DFT-r2SCAN run on MgMnO2 (space group R-3m) finished: E_f = -2.4 eV per atom